layer-ordered aluminum-substituted HfO2 in the polar oIII phase (Pca2_1, 12.5 cat.% dopant filling consecutive cation planes in turn normal to a, compensated by V_O on 3.12% of the O sublattice) (Hf28Al4O62 cell relaxed to zero stress, P reversal in 32 f.u., lowest-energy path obtained with no constraints imposed) was studied in r²SCAN+rVV10 (remark: not checked against measurements), where its ferroelectric switching barrier equals 22.2 meV per formula unit.

Within DFT (PBEsol), o-ZrO2:Ge (Pca2₁, 12.5% of cations) with the dopants filling successive neighbouring cation planes stacked along [100] (unclamped Zr28Ge4O64 supercell, homogeneous polarization inversion that interconverts the polar and nonpolar layers) (remark: not checked against measurements) is found to have a ferroelectric switching barrier of 21.6 meV per formula unit, an energy of the polarization-reversed state with respect to the starting state, for a fixed dopant arrangement of 1.7 meV per formula unit and a c-axis spontaneous polarization, half the polarization change on switching of 38.4 μC/cm2.

Sr-substituted polar orthorhombic HfO2 with Sr on 3.12% of cation sites and 1.56% of the O sites vacant to compensate it ((111) film, 0% biaxial strain, one Hf31SrO63 SQS, lowest-barrier unconstrained switching path found, 32 f.u.) was studied in DFT (PBEsol) (remark: not checked against measurements), where its ferroelectric switching barrier equals 46.7 meV per formula unit.

Within r2SCAN meta-GGA, polar orthorhombic HfO2 (space group Pca2₁) ((011) film at 0% in-plane biaxial strain, single-domain switching, cross-plane oxygen motion through Pbcm) (remark: not checked against measurements) is found to have a ferroelectric switching barrier of 183.8 meV per formula unit and a c-axis spontaneous polarization, half the polarization change on switching of 69.3 μC/cm2.

Within r²SCAN+rVV10, Ca-substituted polar orthorhombic Hf0.5Zr0.5O2 with Ca on 3.12% of cation sites and 1.56% of the O sites vacant to compensate it (biaxially strained (+1%) (001) film, single Zr16Hf15CaO63 SQS, coherent polarization reversal through the tetragonal structure) (remark: not checked against measurements; the tetragonal structure is no minimum here, so the path may pass by others) is found to have a ferroelectric switching barrier of 50.1 meV per formula unit, an energy of the polarization-reversed state with respect to the starting state, for a fixed dopant arrangement of 15.3 meV per formula unit and a c-axis spontaneous polarization, half the polarization change on switching of 45.7 μC/cm2.

Within r2SCAN meta-GGA, polar orthorhombic (Pca21) HfO2 with Ca on 3.12% of the cation sites and compensating vacancies on 1.56% of the O sites ((001) film at 0% biaxial strain, one quasi-random Hf31CaO63 cell, lowest unconstrained path found for polarization reversal in 32 formula units) (remark: not checked against measurements; the path passes a structure below both polar states) is found to have a ferroelectric switching barrier of 35.4 meV per formula unit.

Mn-substituted polar orthorhombic Hf0.5Zr0.5O2 with Mn on 6.25% of cation sites and 3.12% of the O sites vacant to compensate it (stress-free, one Hf15Zr15Mn2O62 SQS, homogeneous ferroelectric reversal, oxygen shifting across the cation planes via the Pbcm phase) was studied in r²SCAN+rVV10 (remark: not checked against measurements), where its ferroelectric switching barrier equals 138.7 meV per formula unit, its energy of the polarization-reversed state with respect to the starting state, for a fixed dopant arrangement equals 1.6 meV per formula unit and its c-axis spontaneous polarization, half the polarization change on switching equals 64.2 μC/cm2.

Within DFT-LDA, wurtzite Al0.67Sc0.33N alloyed with In at 16.7% of the cation sites (zero stress, single Al24Sc16In8N48 SQS, homogeneous polarization switching via the nonpolar h-BN-like phase) (remark: not checked against measurements) is found to have a ferroelectric switching barrier of 89.4 meV per formula unit, an energy of the polarization-reversed state with respect to the starting state, for a fixed dopant arrangement of 2.9 meV per formula unit and a c-axis spontaneous polarization, half the polarization change on switching of 109.6 μC/cm2.

Within r2SCAN meta-GGA, Pca2₁ HfO2 with 12.5% Te on the cation sites (unstressed, a single quasi-random Hf28Te4O64 supercell, uniform P reversal in which polar and spacer layers trade places) (remark: not checked against measurements) is found to have a ferroelectric switching barrier of 66.8 meV per formula unit, an energy of the polarization-reversed state with respect to the starting state, for a fixed dopant arrangement of 6.4 meV per formula unit and a c-axis spontaneous polarization, half the polarization change on switching of 42.0 μC/cm2.

Within DFT-LDA, Pca2₁ HfO2 with 6.25% Ti on the cation sites (biaxially strained (+3%) (111) film, single Hf30Ti2O64 SQS, coherent polarization reversal through the tetragonal structure) (remark: not checked against measurements) is found to have a ferroelectric switching barrier of 43.0 meV per formula unit, an energy of the polarization-reversed state with respect to the starting state, for a fixed dopant arrangement of 7.3 meV per formula unit and a c-axis spontaneous polarization, half the polarization change on switching of 47.0 μC/cm2.

Within r²SCAN+rVV10, Pca2₁ HfO2 with 25% Ce on the cation sites (unstressed, a single quasi-random Hf24Ce8O64 supercell, uniform P reversal in which polar and spacer layers trade places) (remark: not checked against measurements) is found to have a ferroelectric switching barrier of 32.9 meV per formula unit, an energy of the polarization-reversed state with respect to the starting state, for a fixed dopant arrangement of 14.3 meV per formula unit and a c-axis spontaneous polarization, half the polarization change on switching of 42.5 μC/cm2.

Within r2SCAN meta-GGA, wurtzite Al0.75Sc0.25N alloyed with Ga at 16.7% of the cation sites ((0001) film, +3% biaxial strain, one Al28Sc12Ga8N48 SQS, lowest-barrier unconstrained switching path found, 48 f.u.) (remark: not checked against measurements) is found to have a ferroelectric switching barrier of 59.0 meV per formula unit.

Within HSE06 on r²SCAN+rVV10 geometries, Dy-substituted polar orthorhombic Hf0.5Zr0.5O2 with Dy on 12.5% of cation sites and 3.12% of the O sites vacant to compensate it (stress-free, one Hf14Zr14Dy4O62 SQS, homogeneous ferroelectric reversal, oxygen shifting across the cation planes via the Pbcm phase) (remark: not checked against measurements) is found to have a ferroelectric switching barrier of 190.6 meV per formula unit.

Within DFT-LDA, wurtzite GaN alloyed with In at 41.7% of the cation sites (zero pressure, single Ga28In20N48 SQS realization, lowest switching path found with all atoms free to move independently, 48 f.u.) (remark: not checked against measurements) is found to have a ferroelectric switching barrier of 109.5 meV per formula unit.

Y-substituted polar orthorhombic ZrO2 with Y on 6.25% of cation sites and 1.56% of the O sites vacant to compensate it (biaxially strained (-1%) (111) film, single Zr30Y2O63 SQS, coherent polarization reversal through the tetragonal structure) was studied in DFT (PBEsol) (remark: not checked against measurements), where its ferroelectric switching barrier equals 31.4 meV per formula unit, its energy of the polarization-reversed state with respect to the starting state, for a fixed dopant arrangement equals 14.1 meV per formula unit and its c-axis spontaneous polarization, half the polarization change on switching equals 50.4 μC/cm2.

polar orthorhombic (Pca21) ZrO2 with Ge on 6.25% of the cation sites ((001) film at -2% biaxial strain, one quasi-random Zr30Ge2O64 cell, lowest unconstrained path found for polarization reversal in 32 formula units) was studied in r2SCAN meta-GGA (remark: not checked against measurements; the path passes a structure below both polar states), where its ferroelectric switching barrier equals 6.9 meV per formula unit.

Within DFT (PBEsol), polar orthorhombic ZrO2 (space group Pca2₁) (-3% biaxially strained (001) film, homogeneous polarization reversal along the T-phase path) (remark: not checked against measurements) is found to have a ferroelectric switching barrier of 44.8 meV per formula unit and a c-axis spontaneous polarization, half the polarization change on switching of 64.4 μC/cm2.

Within DFT (PBEsol), wurtzite AlN with Lu on 8.33% of the cation sites ((0001) film at -3% biaxial strain, one quasi-random Al44Lu4N48 cell, uniform polarization reversal through the layered hexagonal structure) (remark: not checked against measurements) is found to have a ferroelectric switching barrier of 618.7 meV per formula unit, an energy of the polarization-reversed state with respect to the starting state, for a fixed dopant arrangement of 0.2 meV per formula unit and a c-axis spontaneous polarization, half the polarization change on switching of 142.8 μC/cm2.

Pca2_1 ZrO2:(Y,Sc) with 3.12% Y and 3.12% Sc on the cation sublattice and 1.56% charge-compensating V_O on the O sublattice (stress-free, one Zr30YScO63 SQS, homogeneous ferroelectric reversal, oxygen shifting across the cation planes via the Pbcm phase) was studied in HSE06 on r²SCAN+rVV10 geometries (remark: not checked against measurements), where its ferroelectric switching barrier equals 163.5 meV per formula unit.

Within HSE06 on r²SCAN+rVV10 geometries, wurtzite GaN co-doped with Li (4.17% of cation sites) and Zr (8.33% of cation sites) (zero stress, single Ga42Zr4Li2N48 SQS, homogeneous polarization switching via the nonpolar h-BN-like phase) (remark: not checked against measurements) is found to have a ferroelectric switching barrier of 365.3 meV per formula unit.

Pca2₁ ZrO2 with 6.25% Ti on the cation sites (biaxially strained (+2%) (111) film, single Zr30Ti2O64 SQS, coherent polarization reversal through the tetragonal structure) was studied in r²SCAN+rVV10 (remark: not checked against measurements), where its ferroelectric switching barrier equals 32.2 meV per formula unit, its energy of the polarization-reversed state with respect to the starting state, for a fixed dopant arrangement equals 8.6 meV per formula unit, its c-axis spontaneous polarization, half the polarization change on switching equals 44.7 μC/cm2 and its spontaneous polarisation normal to the film surface, Ps,⊥ equals 25.5 μC/cm2.

Within HSE06 on r²SCAN+rVV10 geometries, wurtzite Al0.67Sc0.33N alloyed with B at 8.33% of the cation sites (biaxially strained (0%) (0001) film, single Al28Sc16B4N48 SQS, coherent polarization reversal through the layered hexagonal phase) (remark: not checked against measurements) is found to have a ferroelectric switching barrier of 204.4 meV per formula unit.

Ba-substituted polar orthorhombic HfO2 with Ba on 3.12% of cation sites and 1.56% of the O sites vacant to compensate it ((111)-oriented film at -2% epitaxial strain, biaxial, one Hf31BaO63 special quasirandom structure, uniform switching through the Pbcm phase, oxygen ions passing through the cation planes) was studied in DFT-LDA (remark: not checked against measurements), where its ferroelectric switching barrier equals 134.9 meV per formula unit, its energy of the polarization-reversed state with respect to the starting state, for a fixed dopant arrangement equals -5.9 meV per formula unit and its c-axis spontaneous polarization, half the polarization change on switching equals 62.2 μC/cm2.

Pca2₁ Hf0.5Zr0.5O2 with 6.25% Si on the cation sites (unstressed, a single quasi-random Hf15Zr15Si2O64 supercell, uniform P reversal in which polar and spacer layers trade places) was studied in DFT (PBEsol) (remark: not checked against measurements; another path to the same state is lower), where its ferroelectric switching barrier equals 43.2 meV per formula unit.

Within r²SCAN+rVV10, polar orthorhombic (Pca21) Hf0.5Zr0.5O2 with Te on 3.12% of the cation sites (stress-free, one quasi-random Zr16Hf15TeO64 cell, uniform polarization reversal with the polar and spacer layers swapping roles) (remark: not checked against measurements; another path to the same state is lower) is found to have a ferroelectric switching barrier of 99.2 meV per formula unit.

polar orthorhombic (Pca21) Hf0.5Zr0.5O2 with Ce on 6.25% of the cation sites ((001) film at -2% biaxial strain, one quasi-random Hf15Zr15Ce2O64 cell, lowest unconstrained path found for polarization reversal in 32 formula units) was studied in r2SCAN meta-GGA (remark: not checked against measurements), where its ferroelectric switching barrier equals 33.5 meV per formula unit.

polar orthorhombic (Pca21) HfO2 with Ce on 6.25% of the cation sites ((001) film at -3% biaxial strain, one quasi-random Hf30Ce2O64 cell, uniform polarization reversal with oxygen crossing the cation planes, through Pbcm) was studied in r²SCAN+rVV10 (remark: not checked against measurements), where its ferroelectric switching barrier equals 118.9 meV per formula unit, its energy of the polarization-reversed state with respect to the starting state, for a fixed dopant arrangement equals -0.2 meV per formula unit and its c-axis spontaneous polarization, half the polarization change on switching equals 68.2 μC/cm2.

Within r2SCAN meta-GGA, wurtzite GaN co-doped with Sr (8.33% of cation sites) and Sn (8.33% of cation sites) (zero stress, single Ga40Sr4Sn4N48 SQS, homogeneous polarization switching via the nonpolar h-BN-like phase) (remark: not checked against measurements) is found to have a ferroelectric switching barrier of 429.1 meV per formula unit, an energy of the polarization-reversed state with respect to the starting state, for a fixed dopant arrangement of 11.6 meV per formula unit and a c-axis spontaneous polarization, half the polarization change on switching of 124.5 μC/cm2.

wurtzite AlN alloyed with In at 8.33% of the cation sites (biaxially strained (0%) (0001) film, single Al44In4N48 SQS, coherent polarization reversal through the layered hexagonal phase) was studied in DFT (PBEsol) (remark: not checked against measurements), where its ferroelectric switching barrier equals 436.6 meV per formula unit, its energy of the polarization-reversed state with respect to the starting state, for a fixed dopant arrangement equals 0.0 meV per formula unit and its c-axis spontaneous polarization, half the polarization change on switching equals 131.7 μC/cm2.

polar orthorhombic (Pca21) HfO2 with Al on 6.25% of the cation sites and compensating vacancies on 1.56% of the O sites, with the dopants filling adjacent cation planes in turn, normal to the polar phase's c axis (stress-free, Hf30Al2O63 cell, uniform polarization reversal through the tetragonal structure) was studied in DFT (PBEsol) (remark: not checked against measurements; the tetragonal structure is distorted), where its ferroelectric switching barrier equals 67.6 meV per formula unit, its energy of the polarization-reversed state with respect to the starting state, for a fixed dopant arrangement equals 40.9 meV per formula unit and its c-axis spontaneous polarization, half the polarization change on switching equals 47.4 μC/cm2.

Pca2_1 Hf0.5Zr0.5O2:(Al,Ti) with 12.5% Al and 6.25% Ti on the cation sublattice and 3.12% charge-compensating V_O on the O sublattice (zero pressure, single Hf13Zr13Al4Ti2O62 SQS realization, lowest switching path found with all atoms free to move independently, 32 f.u.) was studied in r2SCAN meta-GGA (remark: not checked against measurements; a more distorted form of the stress-free polar phase is lower), where its ferroelectric switching barrier equals 11.5 meV per formula unit.

wurtzite AlN alloyed with Sc at 4.17% of the cation sites (zero pressure, single Al46Sc2N48 SQS realization, lowest switching path found with all atoms free to move independently, 48 f.u.) was studied in DFT (PBEsol) (remark: not checked against measurements), where its ferroelectric switching barrier equals 85.5 meV per formula unit.